Computed values

* HfZr2TiS6O2 in C2, monoclinic: SCAN (remark: doubtful: it includes the strain energy of another functional's geometry) heat of formation -1.91 eV per atom
* Al2Ga2NPAs2 in C2: AM05 heat of formation -0.43 eV per atom